DFT results

Formula & Space group & System & Functional & Remark & Formation energy [eV] \\
\hline
Nb$_{2}$Mn$_{3}$Pt & No. 166 & neutral antisite manganese on the platinum sublattice (MnPt), pure-element reservoirs, 24-atom supercell & hybrid DFT (HSE06) & doubtful: it includes the strain energy of another functional's geometry & -8.32 \\